PrSnGe (Cmcm)
functional: r2SCAN+rVV10
bulk elastic modulus: 69 GPa

monoclinic WCoSmNaO6 (No. 4)
functional: r2SCAN+U
bulk elastic modulus: 143 GPa

tetragonal Al2ZrSi (No. 139)
functional: DFT (r2SCAN)
bulk elastic modulus: 118 GPa

tetragonal CrGaNiO4 (No. 91)
functional: r2SCAN+U
bulk elastic modulus: 214 GPa